DFT results

the reaction SiHN(C(CH3)(NCH3))(CH3)* → SiN(C(CH3)(NCH3))(CH3)* + H* on Cu(111) by harmonic transition-state theory on RPBE//rev-vdW-DF2 -> 200 °C forward rate constant, log10(k/s⁻¹) 11.4, 300 °C forward rate constant, log10(k/s⁻¹) 11.7, 400 °C forward rate constant, log10(k/s⁻¹) 11.9, lg(k_rev/s⁻¹) at 300 °C, site-normalised, unit coverages 9.7
MgO, F_O-V_O pair, at the global minimum of its migration energy profile by PBEsol (remark: a rival form or path lies close; not checked against measurements) -> algebraically smallest eigenvalue of P_ij, the elastic dipole tensor, in the +1 charge state with E_F at the valence-band edge (positive if the crystal expands) 4.5 eV, intermediate principal double-force moment of the defect (elastic dipole, positive = expansive), charge +1, Fermi level at the top of the valence band 4.7 eV, largest principal value of the elastic dipole tensor in charge state +1 with the Fermi level at the VBM (positive for lattice expansion) 5.1 eV
B-Ta2O5 (space group C2/c), point defect Be_Ta by r²SCAN (remark: this charge state isn't settled) -> shortest Be–O separation, defect charge 0 1.57 Å, magnitude of the Be displacement from its lattice site for defect charge 0 0.89 Å, shortest Be–O separation, defect charge -3 1.53 Å, magnitude of the Be displacement from its lattice site for defect charge -3 0.91 Å
1,2,4-triazole adsorbed on Ru(0001), with a quarter layer of O in hcp hollows (2×2), molecular adsorbate, areal density 0.99 nm⁻² by r2SCAN+rVV10 (remark: not checked against measurements) -> adsorption energy (negative if bound) -1.80 eV